Calculations on tin-doped GaAs (F-43m) with a dopant concentration of 3.4×10²⁰ atoms/cm³ (1.56% of the gallium replaced) (neutral dopants in a periodic supercell, undoped r2SCAN lattice parameters, without SOC) with LAK on r²SCAN geometries (remark: not checked against measurements) yield a height of the L valley above the bottom of the conduction band in the pure host of 0.271 eV and a conduction valley shift (EL − Ec)_doped − (EL − Ec)_undoped of 0.010 eV.
Calculations on SiGe (F-43m) with In on 0.926% of the Ge sites (2.2×10²⁰ cm⁻³) (ordered alloy, periodic array of neutral dopants, at the undoped r2SCAN lattice, no spin-orbit coupling) with TASK on r²SCAN geometries (remark: not checked against measurements) yield a height of the L valley above the bottom of the conduction band in the pure host of 0.541 eV and a conduction valley shift (EL − Ec)_doped − (EL − Ec)_undoped of 0.004 eV.
Calculations on indium-doped SiGe (F-43m) with a dopant concentration of 2.2×10²⁰ atoms/cm³ (0.926% of the silicon replaced) (atomically ordered alloy, neutral dopants on a regular lattice, r2SCAN cell of the dopant-free crystal, SOC off) with LAK on r²SCAN geometries (remark: not checked against measurements) yield a height of the L valley above the bottom of the conduction band in the pure host of 0.450 eV and a conduction valley shift (EL − Ec)_doped − (EL − Ec)_undoped of 0.002 eV.
Calculations on carbon-doped SiGe (F-43m) with a dopant concentration of 7.3×10²⁰ atoms/cm³ (3.12% of the germanium replaced) (atomically ordered alloy, neutral dopants on a regular lattice, r2SCAN cell of the dopant-free crystal, SOC off) with LAK on r²SCAN geometries (remark: not checked against measurements) yield a height of the L valley above the bottom of the conduction band in the pure host of 0.451 eV and a conduction valley shift (EL − Ec)_doped − (EL − Ec)_undoped of -0.031 eV.
With HSE06 on r²SCAN geometries, we obtain for silicon-doped GaAs (F-43m) with a dopant concentration of 6.9×10²⁰ atoms/cm³ (3.12% of the arsenic replaced) (neutral dopants in a periodic supercell, undoped r2SCAN lattice parameters, without SOC) (remark: not checked against measurements) a height of the L valley above the bottom of the conduction band in the pure host of 0.411 eV and a conduction valley shift (EL − Ec)_doped − (EL − Ec)_undoped of -0.031 eV.
With r2SCAN meta-GGA, we obtain for boron-doped SiGe (F-43m) with a dopant concentration of 2.2×10²⁰ atoms/cm³ (0.926% of the silicon replaced) (atomically ordered alloy, neutral dopants on a regular lattice, r2SCAN cell of the dopant-free crystal, SOC off) (remark: not checked against measurements) a height of the L valley above the bottom of the conduction band in the pure host of 0.421 eV and a conduction valley shift (EL − Ec)_doped − (EL − Ec)_undoped of -0.008 eV.
With LAK on r²SCAN geometries, we obtain for GaAs (F-43m) with Zn on 6.25% of the Ga sites (1.4×10²¹ cm⁻³) (periodic array of neutral dopants, at the undoped r2SCAN lattice, no spin-orbit coupling) (remark: not checked against measurements) a height of the L valley above the bottom of the conduction band in the pure host of 0.276 eV and a conduction valley shift (EL − Ec)_doped − (EL − Ec)_undoped of -0.003 eV.
Calculations on phosphorus-doped SiGe (F-43m) with a dopant concentration of 7.3×10²⁰ atoms/cm³ (3.12% of the germanium replaced) (atomically ordered alloy, neutral dopants on a regular lattice, r2SCAN cell of the dopant-free crystal, SOC off) with LAK on r²SCAN geometries (remark: not checked against measurements) yield a height of the L valley above the bottom of the conduction band in the pure host of 0.451 eV and a conduction valley shift (EL − Ec)_doped − (EL − Ec)_undoped of 0.009 eV.